DFT results

- the 180° domain wall on (010) in polar orthorhombic (Pca21) ZrO2, with the tetragonal pattern reversed and the polar layers in register, which is locally Pbca, strained across the polar axis by 0% along a and +3% along b: r²SCAN+rVV10 (remark: not checked against measurements) domain wall energy density 5.6 mJ/m², barrier to translate the whole wall by one step with each O remaining in its original cation tetrahedron 479.7 mJ/m², E_crit for rigid DW motion (0 K, O remaining in its cation tetrahedron) 25 MV/cm, ΔP across the domain wall with O confined to its cation tetrahedron 97.5 μC/cm², domain-wall expansion (wall-normal) -3 pm
- 180° domain wall on (010) in polar orthorhombic (Pca21) Hf0.917Y0.042Nb0.042O2, tetragonal mode unchanged in sign across the wall, no offset between polar layers, one random occupation of a 216-site cell: HSE06 on r²SCAN+rVV10 geometries (remark: not checked against measurements; the walls aren't all flat) domain wall energy density 304 mJ/m², mean barrier for the wall to move one step, held flat (with oxygen staying in its cation tetrahedron) 80 mJ/m²
- the 180° domain wall on (10-10) in wurtzite Ga0.750In0.250N, the zigzag inversion boundary IDB*, one random arrangement of 216 sites: PBEsol on r²SCAN+rVV10 geometries (remark: not checked against measurements) domain wall energy density 268 mJ/m², mean areal energy barrier for flat-wall motion over one step 496 mJ/m²
- 180° domain wall on (100) in polar orthorhombic (Pca21) Hf0.5Zr0.5O2, with the tetragonal pattern kept and the polar layers shifted by half a cell, cations ordered in planes that alternate along c: HSE06 on r²SCAN+rVV10 geometries (remark: not checked against measurements) domain wall energy density 353.5 mJ/m²
- 180° polarization domain wall on (10-10) in wurtzite-structure Al0.583Sc0.417N, inversion domain boundary of zigzag IDB* type, one randomly generated alloy arrangement with 216 sites: HSE06 on r²SCAN+rVV10 geometries (remark: not checked against measurements) domain wall energy density 157 mJ/m², mean areal energy barrier for flat-wall motion over one step 231 mJ/m²
- the 180° domain wall on (21-30) in wurtzite GaN, an IDB* with a kink every 2½ cells, whose step moves those kinks, at +2% biaxial strain across the polar axis: r²SCAN+rVV10 (remark: not checked against measurements) domain wall energy density 344.4 mJ/m², DW migration barrier (whole wall, one step) 180.2 mJ/m², critical electric field for barrier-free rigid-wall translation at 0 K 23 MV/cm, polarization change across the domain wall 253.5 μC/cm²
- the 180° domain wall on (100) in tetragonal PbTiO3, with a and b clamped to SrTiO3: r²SCAN+rVV10 (remark: not checked against measurements) domain wall energy density 177.4 mJ/m², DW migration barrier (whole wall, one step) 83.3 mJ/m², polarization change across the domain wall 180.6 μC/cm², domain-wall expansion (wall-normal) -1 pm, largest Bloch-like polar displacement in the wall 0.250 Å
- 180° domain wall lying on (11-20) in R3c Li0.841Na0.159NbO3, the Y wall, one random arrangement of 220 sites: LDA on r²SCAN+rVV10 geometries (remark: not checked against measurements) domain wall energy density 106 mJ/m², mean areal energy barrier for flat-wall motion over one step 28 mJ/m²
- 180° polarization domain wall on (10-10) in wurtzite-structure Al0.167Sc0.417Ga0.417N, inversion domain boundary of zigzag IDB* type, one randomly generated alloy arrangement with 216 sites: r²SCAN+rVV10 (remark: not checked against measurements) domain wall energy density 184 mJ/m², mean areal energy barrier for flat-wall motion over one step 276 mJ/m²
- 180° polarization domain wall on (21-30) in wurtzite-structure Al0.796Sc0.204N, an IDB* broken by a kink at every 2.5 cells, which steps forward by shifting these kinks along, for one random draw of 216 sites with no configurational averaging: HSE06 on r²SCAN+rVV10 geometries (remark: not checked against measurements) domain wall energy density 219 mJ/m²
- the 180° domain wall on (11-20) in wurtzite Al0.917Lu0.083N, the armchair inversion boundary, one random arrangement of 240 sites: HSE06 on r²SCAN+rVV10 geometries (remark: not checked against measurements) domain wall energy density 249 mJ/m², mean areal energy barrier for flat-wall motion over one step 275 mJ/m²
- 180° polarization domain wall on (10-10) in wurtzite-structure SiC, zigzag inversion domain boundary of IDB* type, (0001) biaxial strain of +2%: LDA on r²SCAN+rVV10 geometries (remark: not checked against measurements) domain wall energy density 444.7 mJ/m², DW migration barrier (whole wall, one step) 869.1 mJ/m²